Calculated properties

## gallium nitride (GaN), defect pair of a substitutional Al impurity at the Ga site and a substitutional Mn impurity at the Ga site (Al_Ga–Mn_Ga), charge 0, spin 2, about Cs symmetry, nucleus: N with 1 Al at 1.87 Å, 2 Ga at 1.94 Å and 1 Mn at 2.02 Å, 2.02 Å from the atom with the most spin
r²SCAN on HSE06 geometries results
remark: in a test radical the isotropic part was over 25% off the all-electron value
isotropic part of the nitrogen-14 hyperfine tensor: 3.64 MHz
¹⁴N dipolar HFCC A_dip (A∥ = A_iso + 2A_dip): 0.72 MHz

## zinc selenide (ZnSe), substitutional Ag impurity at the Zn site (Ag_Zn), total spin moment of 1 μB in the 0 charge state and 0 μB in the -1 charge state
r2SCAN results
remark: such values missed their lab check
full width at half maximum of the emission band at 0 K for electron capture at charge 0: 0.12 eV
emission linewidth at 0 K for hole capture by the -1 charge state: 0.11 eV

## monoclinic hafnium oxide, defect pair of a substitutional S impurity at the O site and a substitutional Zr impurity at the Hf site (S_O–Zr_Hf), charge +1, spin 1/2, on the O site with 3 Hf at a mean 2.08 Å, about C1 symmetry, nucleus: O with 3 Hf at 2.16 to 2.27 Å and 1 Zr at 2.23 Å, 2.82 Å from the atom with the most spin
r²SCAN on HSE06 geometries results
remark: this charge is never the stable one; in a test radical the isotropic part was over 25% off the all-electron value
¹⁷O isotropic hyperfine coupling constant: -19.8 MHz
¹⁷O anisotropic hfi parameter (A∥ − a)/2: -8.34 MHz

## aqueous cleavage of the Si-O bond of Si(CH3)2-O in the ring Si(CH3)2O(SiH2O)3 (a cluster model of a low-k organosilicate) by acid hydrolysis with H3O⁺, 1 M etchant, 3 more waters treated explicitly, direct channel with no intermediate adduct, distinct from the lowest-lying path found
ωB97M-V/C-PCM//B3LYP-D4 results
remark: this method missed its lab check; probably too high, as the hydronium must stay beside the bond
free energy of activation ΔG_act (25 °C, max. rise from reactants or any prior minimum): 100.4 kJ mol⁻¹

## CF2O* → CF2* + O* on Pt(111)
harmonic transition-state theory on optB88-vdW//rev-vdW-DF2 results
remark: the same calculation in rev-vdW-DF2 missed its lab check on barriers
log10 kf(200 °C) in s⁻¹: -4.3
log10 kf(300 °C) in s⁻¹: -1.7
log10 kf(400 °C) in s⁻¹: 0.2
log₁₀(k_−1/s⁻¹), reverse step, per site with θ = 1 for each reacting adsorbate, T = 300 °C: 5.0
log10 of the reaction probability per incident gas molecule at 300 °C: -14.5

## Al2O3 on As-terminated In0.5Ga0.5As(001), As atom (bonded to 1 As at 2.49 Å, 1 Ga at 2.53 Å and 2 In at 2.67 Å; 2.4 Å from the defect's centre; 6.9 Å into the In0.5Ga0.5As from the interface) at a Ga vacancy (charge +1; 8.4 Å into the In0.5Ga0.5As from the interface) in a stack
HSE06 ΔSCF results
remark: atoms' shifts narrowly missed their lab check; one small model of the interface; the alloy is an ordered stand-in; atoms move off their sites
XPS binding-energy shift of As 3d from the same atom's defect-free value: 0.56 eV

## indium zinc oxide (amorphous, 1 In per 2 Zn), Zn atom (bonded to 4 O; 3.59 Å from the defect) at an O vacancy (charge +2; the missing O was bonded to 1 In and 3 Zn; nearest metals Zn at 2.5 Å, In at 2.8 Å, Zn at 2.9 Å, Zn at 3.0 Å and Zn at 3.1 Å)
LAK on r²SCAN geometries results
remark: such values missed their lab check; a learned potential made the glass
nuclear quadrupole coupling constant C_Q of ⁶⁷Zn: 17.0 MHz

## zinc-blende boron phosphide, substitutional H impurity at the P site (H_P), 300 K, 1E20 defects/cm3, defect charge -1 e, 1 unpaired e⁻, H relaxed away from the ideal site, RTA solution without free-carrier scattering
r²SCAN + T-matrix and Boltzmann transport results
remark: this method missed its lab check on dopants that give free carriers; leaves out scattering by the defect's spin or reorientation
50% accumulation frequency of the lattice thermal conductivity: 3.5 THz
phonon mean free path Λ corresponding to a normalized cumulative thermal conductivity of 50%: 560 nm

## C-doped BP (F-43m, 6.7×10²⁰ cm⁻³, 1.56% of P sites substituted), without spin-orbit coupling, periodic arrangement of neutral dopant atoms, undoped bulk r2SCAN cell dimensions
LAK on r²SCAN geometries results
remark: not checked against measurements
distance of EF below the VB edge (undoped host, equal number of holes, jellium countercharge): 0.231 eV

## hydroxyl-terminated wurtzite ZnO(0001) with bridging OH at a surface density of 5.6 nm⁻², surface Zn atom (bonded to 3 O, and to N of the adsorbate; 1.4 Å below the adsorbate-free surface's top heavy atom) beside intact adsorbed pyridine, coverage 0.92 × 10¹⁴ cm⁻²
r²SCAN ΔSCF on r²SCAN+rVV10 geometries results
remark: the slab has an unscreened polarization field; a bond of the surface opens
core-hole screening contribution to the Zn 2p3/2 BE shift relative to the substrate signal: -0.01 eV

## bare β-Si3N4(0001), Si atom (bonded to H and 3 C) of intact adsorbed SiHMe3, coverage 0.67 per nm²
r²SCAN ΔSCF on r²SCAN+rVV10 geometries results
remark: not checked against measurements; the surface is metastable, as it has a lower form; at best metastable, as a reacted form is lower
core-level Si 2p3/2 binding-energy shift (relative to Si bonded to H and 3 C in gaseous SiHMe3): 0.89 eV
initial-state part of the Si 2p3/2 shift (relative to Si bonded to H and 3 C in gaseous SiHMe3): 2.27 eV
final-state (screening) part of the Si 2p3/2 shift (relative to Si bonded to H and 3 C in gaseous SiHMe3): -1.38 eV

## gaseous SnCl3(NEt2), name: trichloro(diethylamido)tin
binary-encounter-Bethe (BEB) theory on G0W0 levels//ωB97X-D3(BJ) results
remark: this method missed its lab check
maximum total electron ionization cross section σ_max: 27.4 Å²

## the reaction NiCp(NO)* → Ni(NO)* + (Cp)* on Al/Ni-terminated NiAl(110) precovered with 10.7 H per nm², 0.94 nm² cell
harmonic transition-state theory on RPBE//rev-vdW-DF2 results
remark: the barrier may be too high, as the path starts above the reactants' lowest state; the saddle has no imaginary mode on a rigid slab; the layer rearranges into a higher form than its reference, and a lower one may exist; may be too fast, as any rise to the separated fragments isn't counted
log10(sr) at 300 °C, with sr the reactive sticking coefficient without blocking by the layer: -33.1

## aluminum nitride (AlN), defect pair of a substitutional Ca impurity at the Al site and a substitutional Ca impurity at the Al site (Ca_Al–Ca_Al), charge -1, spin 1/2, about Cs symmetry, nucleus: Al with 4 N at 1.87 to 1.90 Å, 4.5 Å from the atom with the most spin, mean of 2 alike
HSE06 results
remark: the sign means little, as η is near 1
e²qQ/h of ²⁷Al: -2.37 MHz
asymmetry parameter η: 0.97

## densified amorphous SiO2, reaction Si-O + NH3 → Si-NH2 + H-O of one molecule with one Si-O bond, at one 1.62 Å bond picked as typical, with the attacked Si bonded to 4 O, and the leaving O to 2 Si at an angle of 125° to the bond
r²SCAN on r²SCAN+rVV10 geometries results
remark: barely checked against measurements; the glass is a bond-switching model; other bonds change too; probably about 0.2 eV too low, to judge by coupled cluster on molecules; includes the molecule's move from another atom, where it may react more easily; a higher saddle may lie on the way
energy barrier relative to the most stable pre-reaction complex at the bond: 1.55 eV

## aqueous conversion of [Fe(C2H7NO)2(H2O)2]²⁺ (octahedral, quintet, ligand bound by 2 alcohol OH and 2 amine N, protonated at coordinated alcohol O ×2) to [Fe(C2H7NO)2(H2O)3]²⁺ (octahedral, quintet, ligand bound by 1 alcohol OH and 2 amine N, protonated at alcohol O and coordinated alcohol O), balanced by liquid water; ligand, in any protonation state: ethanolamine
PBE0-D3(BJ)/SMD//B3LYP-D4 with no outer waters results
remark: not checked against measurements
standard Gibbs free energy change at 25 °C: 16.8 kJ mol⁻¹